First-principles data

formula & system & method & result \\
\hline
Si₃N₄(101̄0) (β), bare then modified, 2 N ⟶ 3 O at 6.0 nm⁻² & recoil ejection of SiO from the surface, 29.02 eV outward recoil normal to the surface applied to all of SiO including shared ligands, one trajectory, 3 Si-O and 1 O-Si bonds to the surface, Si 2.42 Å below the highest atom, A = 1.32 nm², T = 0 K & r2SCAN molecular dynamics & force pulling the SiO back (at 4.86 fs) 8.52 eV/Å; force pulling the SiO back (at 9.9 fs) 8.38 eV/Å; force pulling the SiO back (at 14.97 fs) 7.88 eV/Å; force pulling the SiO back (at 21.01 fs) 7.85 eV/Å; force pulling the SiO back (at 28.79 fs) 7.59 eV/Å; force pulling the SiO back (at 37.04 fs) 6.37 eV/Å \\
Si₀.₅Ge₀.₅(100)-(2×1) with one H on each dimer atom, then O added at 6.5 per nm² & recoil ejection of SiO from the surface, SiO (bridging ligands included) given a 17.73 eV kick normal to and out of the surface, 1 Si-Ge, 2 Si-O and 1 O-Si bonds to the surface, Si lying 2.45 Å below the top atom, 1.22 nm² lateral cell, 0 K, one MD run & r2SCAN molecular dynamics & force pulling the SiO back (at 80.94 fs) 0.76 eV/Å; force pulling the SiO back (at 103.4 fs) 0.02 eV/Å; force pulling the SiO back (at 125.9 fs) -0.13 eV/Å \\